monoclinic Br<sub>6</sub>NaPuRb<sub>2</sub> (space group P2<sub>1</sub>/c) by r²SCAN+rVV10 → shear modulus of elasticity 7.0 GPa, modulus of elasticity in tension 18.5 GPa, ν 0.33, calculated density 4.41 g/cc, bulk modulus under hydrostatic loading 18.0 GPa, elastic anisotropy (universal index) 0.74